{"compound": "hydroxylated m-HfO₂(1̄11) slab with 2.3 singly coordinated and 2.3 bridge-bonded OH groups per nm² of surface", "system": "C atom (in C3H9Si; bonded to 3 H and Si; one of 3 alike) of reacted SiMe3F (split into C3H9Si (on O) and F (on Hf)), coverage 0.76 per nm²", "method": "r²SCAN ΔSCF on r²SCAN+rVV10 geometries", "remark": "its lab check passed, but had no case like this; other products may be lower", "core-level C 1s binding energy (from the vacuum level of the adsorbate-free surface, calibrated to one measured line) [eV]": 289.80}